| Compound | Symmetry | Case | Method | Remark | Result |
|---|---|---|---|---|---|
| 4H-carborundum | P6_3mc, #186 | Mg_Si–P_C center, 4H polytype, charge 0, spin 1/2, on the quasi-cubic site of C and the quasi-cubic site of Si, about Cs symmetry, nucleus: C with 4 Si at 1.88 to 1.90 Å, 2.83 Å from the atom with the most spin, mean of 2 alike | r²SCAN on HSE06 geometries | in a test radical the isotropic part was over 25% off the all-electron value | isotropic ¹³C hyperfine coupling constant 15.3 MHz; dipolar ¹³C hyperfine coupling constant T (A∥ = a_iso + 2T) 7.12 MHz |
| diamond (carbon) | - | Zr_C center, charge -1, spin 1/2, about D2d symmetry, nucleus: C with 4 C at 1.54 to 1.55 Å, 4.37 Å from the atom with the most spin, mean of 8 alike | HSE06 hybrid DFT | - | isotropic ¹³C hyperfine coupling constant 6.98 MHz; dipolar ¹³C hyperfine coupling constant T (A∥ = a_iso + 2T) 0.39 MHz; net spin within the atom's Voronoi cell 0.003 electrons; integrated s spin density inside the atomic PAW sphere 0.001 electrons; p-orbital spin population in the atom's PAW sphere 0.001 electrons |